Pd5PbAs (space group P4/mmm, no. 123) (on the lattice of Pd5PbP) was studied in TM, where its reflectance at 589 nm equals 63.20 %, its refractive index at 589 nm equals 2.790, its extinction coefficient at 589 nm equals 3.996, its refractive index at 193 nm equals 1.572 and its extinction coefficient at 193 nm equals 1.731.

Within DFT-PBEsol, Pd7AuIn4 (space group P-6m2, no. 187) (on the lattice of Ni7AuIn4) is found to have a reflectance at 589 nm of 66.62 %, a refractive index at 589 nm of 1.535, an extinction coefficient at 589 nm of 3.459, a refractive index at 193 nm of 1.804 and an extinction coefficient at 193 nm of 1.408.

Li8In (space group I4/mmm, no. 139) was studied in DFT-r2SCAN, where its reflectance at 589 nm equals 81.84 %, its refractive index at 589 nm equals 0.629, its extinction coefficient at 589 nm equals 3.347, its refractive index at 193 nm equals 0.470 and its extinction coefficient at 193 nm equals 1.140.

Within r2SCAN+rVV10, Al2CuInO5 (space group P3m1) (on the lattice of Sc2CuInO5) is found to have a reflectance at 589 nm of 9.461 %, a refractive index at 589 nm of 1.739, an extinction coefficient at 589 nm of 0.425, a refractive index at 193 nm of 2.103 and an extinction coefficient at 193 nm of 0.590.